Calculated properties

SOGGA run on Ca2LaSe3 (space group P-3m1), neutral Se interstitial, 24-atom cell finished: density of states within about 0.4 eV of the Fermi level = 0.190 states/eV per atom
r2SCAN+SOC run on Ti8SiC3 (space group R-3m), Hf substituting for Ti (3-fold site), 1 in 16 finished: density of states within about 0.4 eV of the Fermi level = 0.638 states/eV per atom
HISS run on orthorhombic SrSnO3 (space group #62) finished: calculated widest gap near the Fermi level = 4.863 eV, calculated gap between filled and empty levels = 4.863 eV [lab value: optical gap 3.88 eV (298 K, direct allowed, undoped sample, UV-visible absorption)]
r2SCAN+D3(BJ) run on 2H-TaS2 (space group P63/mmc), P substituting for S, 1 in 16 (remark: doubtful: the cells may differ in a second way, such as a distortion that only some of them made, so their differences needn't come from the stated change) finished: density of states within about 0.4 eV of the Fermi level = 0.584 states/eV per atom
SevenNet-l3i5 (machine-learned potential) run on Sc8RuPtPd4Zn2 (space group #12) finished: formation energy = -0.80 eV/atom
r2SCAN+rVV10 run on zinc-blende ZnS (space group F-43m), Cr substituting for Zn, 1 in 16 finished: substitution energy = 1.28 eV
DFT-PBEsol run on (100)-oriented VCo3Ni4 surface (space group #139), d_slab = 3.4 Å finished: surface energy = 2.79 J/m2
DFT-PBEsol run on Sc3HfO6 (space group #11) finished: bulk modulus = 202 GPa